DFT results

compound & space group & system & functional & remark & result \\
\hline
the reaction Rh(C2H5)* → Rh* + C2H5* on Al/Rh-terminated RhAl(110) & - & - & optB88-vdW//rev-vdW-DF2 & the same calculation in rev-vdW-DF2 missed its lab check & activation barrier from the adsorbed reactant 0.83 eV \\
the reaction AlI2* → AlI* + I* on Al/Co-terminated CoAl(110) & - & - & rev-vdW-DF2 & - & Al-I distance in the transition state (breaking bond) 4.29 Å; magnitude of the transition state's imaginary frequency (rigid slab) 32 cm-1; net Bader charge on the adsorbate in the transition state 0.40 e; zero-point correction to the forward barrier -0.01 eV \\
an O vacancy with added H near the interface of amorphous HfO2 on amorphous InGaZn4O7 & - & 0.1 Å into the amorphous InGaZn4O7 from interface 2 & DFT-HSE06 & one site in one model & net spin moment (charge state +1) 0.00 μB; length of the H atom's shortest bond, to Hf (charge state +1) 1.999 Å; intrinsic atomic orbital (IAO) charge of the H atom (charge state +1) -0.39 e \\
a-InGaZnO$_4$ (cooling rate 270 K/ps) & - & Zn atom (bonded to 4 O; 3.31 Å from the defect) at an O vacancy (charge +2; the missing O was bonded to 1 In and 2 Zn; nearest metals Zn at 1.9 Å, Zn at 2.3 Å, In at 2.4 Å, Zn at 3.3 Å and In at 3.3 Å) & DFT-r2SCAN & not checked against measurements; a learned potential made the glass; without the cell's charged background, about 0.2 eV higher per unit of positive charge; with the core hole its sign may differ & initial-state Zn 1s binding-energy shift (relative to its element's mean in the defect-free film) -0.21 eV; initial-state Zn 1s binding-energy shift (relative to the same atom without the defect) -0.12 eV \\
gallium(III) arsenide & F$\bar{4}$3m & ordered alloy with B on 1 of 8 Ga sites, neutral Ga7BAs8 cell of symmetry F-43m, in shear on (111) along [11-2], other stresses relaxed & DFT-r2SCAN & - & strain energy (at 42% shear strain) 287.0 meV/atom \\
interstitial F in amorphous In-Ga oxide (In:Ga = 2:1) & - & at a site where it rests at charge -1 as a fluoride ion, with F bonded to In at 2.25 Å, In at 2.25 Å, In at 2.42 Å, Fermi level at the conduction band minimum, against ½F2 & DFT-HSE06 & a learned potential made the glass; not checked against measurements; one site in one model & formation energy (charge -1) -3.01 eV \\
wurtzite AlN with Mg on an Al site and O on an N site, paired, at the 180° domain wall on (11$\bar{2}$0) & - & the armchair inversion boundary, charge 0, defect at (0.333, 0.667, 0) and (0.333, 0.667, -0.5) of the non-polar parent's cell, one defect per 107 Å² of wall, wall moving held flat & r2SCAN+rVV10 & not checked against measurements & barrier for the wall to step through the defect (easier direction) 1.621 eV; barrier for the wall to step through the defect (harder direction) 1.910 eV; highest overall climb for the wall to pass the defect (easier direction) 2.122 eV; highest overall climb for the wall to pass the defect (harder direction) 2.629 eV; barrier for the same area of wall without the defect 2.042 eV \\
amorphous InGaO_x (In/Ga = 1/2) & - & In atom (neighbours O at 2.07, 2.09, 2.13, 2.13, 2.21 and 2.53 Å; nearest metal Ga at 3.01 Å; 3.4 Å from the defect) at an O vacancy (charge +1; the missing O was bonded to 3 Ga; nearest metals Ga at 1.9 Å, Ga at 2.0 Å, Ga at 2.5 Å, In at 3.2 Å and Ga at 3.3 Å) & LAK on r2SCAN geometries & a learned potential made the glass; it may ionize in a larger cell; this form is never the stable one in HSE06 & net s spin on the atom (in its PAW sphere) 0.003 electrons; net p spin on the atom (in its PAW sphere) 0.001 electrons; net d spin on the atom (in its PAW sphere) 0.000 electrons \\
layered hexagonal (held flat) Al0.75Sc0.25N with Si on 12.5% of the cation sites and compensating vacancies on 4.17% of the cation sites & - & stress-free, one quasi-random Al28Sc12Si6N48 cell & r2SCAN+rVV10 & - & effective coordination number of Al 4.4; mean bond length of Al 1.953 Å; effective coordination number of Si 3.8; mean bond length of Si 1.791 Å; effective coordination number of Sc 4.8; mean bond length of Sc 2.099 Å \\
reaction Ta((CH3)3CN)* → Ta(CH3C(CH2)(CH3)N)* + H* on N-terminated ε-TaN(10-11) & - & - & harmonic transition-state theory on RPBE//rev-vdW-DF2 & - & log10 of the forward rate constant in s⁻¹ (200 °C) 8.6; log10 of the forward rate constant in s⁻¹ (300 °C) 9.3; log10 of the forward rate constant in s⁻¹ (400 °C) 9.8; log10 of the backward rate constant in s⁻¹ (300 °C, per site at unit coverages) 2.2 \\
monoclinic zirconium oxide & P2$_1$/c & N substituting for O (NO), on the 4e site with 3 Zr + 1 O neighbours at a mean 2.21 Å, with the pure elements as reservoirs & r2SCAN with HSE06 band edges & not checked against measurements & formation energy with Fermi level in mid gap 4.95 eV; most stable charge with Fermi level in mid gap -1 e \\
the gas-phase reaction SiF3(hmds) → SiF3 + hmds & - & hmds: bis(trimethylsilyl)amido & ωB97M(2)//PBE0-D3(BJ) & not checked against measurements & bond dissociation enthalpy at 298 K 525.2 kJ/mol \\
SiH$_3$OC(CF$_3$)(CHC(CF$_3$)(O)) adsorbate on Rh(211) & - & - & detailed balance with unit sticking on r2SCAN+rVV10//rev-vdW-DF2 & the same calculation in rev-vdW-DF2 missed its lab check on binding energies; some starts fell apart, so it may be short-lived; the slab's lower magnetic state isn't used & log10 of the desorption rate constant in s⁻¹ (200 °C) -12.6; log10 of the desorption rate constant in s⁻¹ (300 °C) -7.1; log10 of the desorption rate constant in s⁻¹ (400 °C) -3.2 \\
amorphous InZnO_x (In/Zn = 1/2) & - & O atom (neighbours Zn at 1.96 Å (which has 4 O), Zn at 2.00 Å (5 O), In at 2.19 Å (6 O), In at 2.31 Å (6 O); H at 2.23 Å; 2.23 Å from the defect) at interstitial H (charge 0; as H on metal; nearest metals Zn at 1.7 Å, In at 2.1 Å, In at 2.5 Å, Zn at 2.9 Å and Zn at 3.0 Å) & DFT-r2SCAN & a learned potential made the glass; the structure isn't a minimum in HSE06; this form is never the stable one in HSE06 & net s spin on the atom (in its PAW sphere) 0.005 electrons; net p spin on the atom (in its PAW sphere) 0.137 electrons \\
Cl_Si in WSi$_2$(112) (tetragonal phase, Si termination, depth 2.5 Å) & - & - & BEEF-vdW on rescaled rev-vdW-DF2 geometries & the same calculation in rev-vdW-DF2 missed its lab check on pure metals; metastable, as a structure with a displaced host atom lies over 1 eV lower & substitution energy (Cl taken from gaseous HCl minus ½ H2, Si returned to solid Si) 4.20 eV; segregation energy (from the like site 4.4 Å deep, negative if this site is favored) -0.07 eV \\
F-doped, Ti-deficient anatase TiO$_2$ (4 F_O + 1 V_Ti in 8 f.u.) & - & lowest arrangement found, stress-free, space group P2 & r2SCAN+rVV10 & not checked against measurements & mean bond length of Ti 1.927 Å; shortest bond of Ti 1.804 Å; effective coordination number of Ti 5.7; largest displacement of Ti from its ideal site 0.14 Å; largest displacement of O from its ideal site 0.07 Å; largest displacement of F from its ideal site 0.27 Å \\
defect complex of an oxygen vacancy and an added hydrogen atom near the a-SiO$_2$/a-InGaZnO$_4$ heterointerface (model 2) & - & 0.4 Å into the amorphous SiO2 from interface 1 & DFT-r2SCAN & one site in one model; one charge is only metastable; includes a wider rearrangement of the stack; the same calculation in HSE06 missed its lab check & transition level above valence band of amorphous InGaZnO4 (+1/0) 3.51 eV; transition level above valence band of amorphous InGaZnO4 (+1/-1) 2.58 eV \\
orthorhombic Hf1 Si1 W1 & Pnma & r2SCAN structure, axes b < a < c & r2SCAN + spin-orbit coupling & - & mean Fermi velocity 4.06 ×10⁵ m/s \\
an isolated pair of neutral Nb and Pt atoms & - & lowest electronic state found, head-on collision, by centre-of-mass energy & scalar-relativistic r2SCAN & not checked against measurements; lacks spin-orbit coupling, which matters here & distance of closest approach (at 1 eV) 1.740 Å; distance of closest approach (at 3 eV) 1.691 Å; distance of closest approach (at 10 eV) 1.576 Å; distance of closest approach (at 30 eV) 1.408 Å; distance of closest approach (at 100 eV) 1.178 Å \\
GaP & F-43m & Ge on Ga's site at the coherent twin boundary on (111), a rotation twin, charge +1 & HSE06 on r2SCAN geometries (VASP) & not checked against measurements; uncertain by about 0.005 eV from the potential step across the fault & segregation energy (on the site nearest the fault plane, negative if bound, from the side of the polar fault on which the guest's energy is lower) 0.006 eV; segregation energy (on the lowest site near the fault, negative if bound, from the side of the polar fault on which the guest's energy is lower) -0.005 eV \\
gaseous BaH & - & name: barium monohydride & ωB97M-V//ωB97X-D3(BJ) & not checked against measurements & vertical ionization energy 4.68 eV; adiabatic ionization energy 4.66 eV; vertical electron affinity 0.73 eV; adiabatic electron affinity 0.77 eV; anion vertical detachment energy 0.78 eV \\
the third transition state in the aqueous cleavage of the Ti-O bond of Ti(OH)3-OTi(OH)3 (a cluster model of TiO2) by HF & - & 3 further explicit waters, etchant at 1 mol/L, a path on which the metal first binds the new group; at this point: Ti-O breaks & B3LYP-D4/C-PCM & - & Ti-O distance (bond to the leaving group) 2.756 Å; magnitude of the imaginary frequency 82 cm-1 \\
a-InGaZnO (In:Ga:Zn = 5:1:3) & - & O atom (bonded to 1 In, 1 Ga and 2 Zn at 1.87 to 2.31 Å), defect-free, quenched sample 4 & DFT-r2SCAN & such values missed their lab check; a learned potential made the glass & quadrupole coupling C_Q of ¹⁷O 3.73 MHz; field-gradient asymmetry η 0.24 \\
interstitial O in amorphous In-Ga-Zn oxide (In:Ga:Zn = 1:2:1) & - & at a site where it rests at charge 0 as a peroxide ion, with O bonded to Zn at 2.04 Å, Zn at 2.04 Å, Zn at 2.05 Å, and O bonded to Ga at 2.01 Å, In at 2.20 Å, Fermi level at the conduction band minimum, against ½O2 & HISS & a learned potential made the glass; not checked against measurements, and a related check on crystals missed; one site in one model; includes a lasting rearrangement of the glass & formation energy (charge -2) -2.59 eV \\